{"compound": "Sc2VC2", "space_group": "C2/c", "system": "(010) surface, 19.3 Å film", "method": "HSE", "work function Φ [eV]": 3.09}
{"compound": "Sb3Te2Se2", "space_group": "C2/m", "system": "(010) surface, 10.7 Å film", "method": "HISS", "remark": "doubtful", "work function Φ [eV]": 4.57}
{"compound": "Pd2In3", "system": "(100) thin film, about 11 Å thick", "method": "HSE", "work function Φ [eV]": 4.47}
{"compound": "Sc5Bi", "space_group": "Cmmm, orthorhombic", "system": "(1 0 0) face, 8.9 Å film", "method": "GGA-PBEsol", "work function Φ [eV]": 3.22}
{"compound": "BaAuO2", "space_group": "R-3m, rhombohedral", "system": "(11-20) face, 10.4 Å film", "method": "r²SCAN", "work function Φ [eV]": 4.52}
{"compound": "WReS4", "space_group": "Pmmn, orthorhombic", "system": "free-standing 2D crystal, 2 layers", "method": "r²SCAN", "work function Φ [eV]": 4.39}
{"compound": "Po", "space_group": "R-3m, rhombohedral", "system": "(10-10) face, 12.4 Å film", "method": "r²SCAN", "work function Φ [eV]": 4.37}
{"compound": "TiGeTe4", "system": "neutral vacant titanium site in a sheet, 36-atom cell", "method": "LDA", "work function Φ [eV]": 4.89}
{"compound": "Ti4C2SSe", "space_group": "P-6m2, hexagonal", "system": "(11-20) face, 4.8 Å film", "method": "GGA-PBEsol", "work function Φ [eV]": 3.93}
{"compound": "MgNb2Rh3", "space_group": "P4/mmm, tetragonal", "system": "(1 0 1) face, 11.2 Å film", "method": "vdW-DF3-opt2", "work function Φ [eV]": 4.37}
{"compound": "MnSn", "space_group": "P6/mmm, hexagonal", "system": "(10-11) face, 4.2 Å film", "method": "optB86b-vdW", "work function Φ [eV]": 4.18}
{"compound": "BaLaTe2", "space_group": "R-3m, rhombohedral", "system": "(10-10) face, 8.0 Å film", "method": "r2SCAN+SOC", "work function Φ [eV]": 3.00}